First-principles data

Calculations on Lu substituting for Hf (site 1 of 2) in Hf2Ti2S5Se3 (P3m1) (1 in 8) with HSE06+D3(BJ) (remark: doubtful: it includes the strain energy of another functional's geometry) yield a substitutional energy of 0.57 eV.
With r2SCAN, we obtain for La2Pd4ZnAl3 (C222, no. 21) a near-Fermi-level density of states (DOS, window half-width ≈ 0.4 eV) of 0.637 states/eV per atom.
Calculations on the (001) surface of K2VBr6 (C2/m) (17.8 Å film) with r2SCAN yield an ionisation energy of 6.09 eV.
With PBEsol, we obtain for FeCoB2 (Amm2, no. 38) ((100) biaxial strain ε_∥ = +2%, ordered-cell indexing) a near-Fermi-level density of states (DOS, window half-width ≈ 0.4 eV) of 0.735 states/eV per atom, a spin polarization near the Fermi level of -21.11 % and a highest spin magnetic moment among all atomic sites of 1.004 Bohr magnetons.
Calculations on a neutral Sn vacancy defect (Vac_Sn) in HfNi6Sn (P4/mmm, no. 123) (32-atom host supercell, chemical potentials taken from the elemental phases) with PBEsol yield a defect formation enthalpy ΔH_f of 3.39 eV.
Calculations on Ru2CoCu2Al5 (P4mm, no. 99) with r2SCAN yield a near-Fermi-level density of states (DOS, window half-width ≈ 0.4 eV) of 0.384 states/eV per atom, a spin polarization near the Fermi level of 0.48 % and a highest spin magnetic moment among all atomic sites of 0.673 Bohr magnetons.
Calculations on Si4GeCSn2 (Pm, no. 6) with PET-OMat-S (machine-learned potential) yield a formation energy per atom of 0.34 eV/atom.
Calculations on ZrSc2Ir6Co3 (C2/m, no. 12) with LDA (remark: doubtful: it includes the strain energy of another functional's geometry) yield a formation energy per atom of -0.45 eV/atom.
Calculations on the (100) facet of CaPt2GaSi (P4/nmm, no. 129) (6.2 Å thick film) with PBEsol yield a theoretical energy gap of 0.00 eV.
Calculations on La3Rh4Ga2 (C2/m, no. 12) with PBEsol yield a mean atomic volume of 20.4 Å³ per atom.
Calculations on ordered LiAl0.25Ga0.75Se2 (I-4m2, no. 119) with PET-MAD-S 1.6 (machine-learned potential) yield an arithmetic mean of the Voigt and Reuss shear moduli of 20.65 GPa, a Young's modulus (Voigt–Reuss–Hill average) of 52.96 GPa, a highest zone-center phonon frequency of the computed cell of 400.1 cm-1, an E_mix (ref. LiGaSe2 and LiAlSe2, both P-4m2) of 0.124 meV per atom, a Poisson's ratio (Voigt–Reuss–Hill average) of 0.282 and a longitudinal sound velocity v_l (polycrystalline) of 4.109 km s⁻¹.
Calculations on Zn on the In site (Zn_In) (site 5 of 5) in In5Al2N3As4 (R3m, no. 160) (site fraction 1/15) with SG4 yield a near-Fermi-level density of states (DOS, window half-width ≈ 0.4 eV) of 0.096 states/eV per atom.